Simulation summary

Within HSE06+D3, InSH (space group Pm) is found to have a mean distance from S to its 3 nearest neighbours of 2.515 Å.